We ran DFT (PBE) on Y2CdZrO6 in P2_1/c (uniaxial strain ε = -1.5% along [100]) and found that its longest distance from Cd to its first shell of neighbours is 2.218 Å and its mean transverse strain is 0.361 %.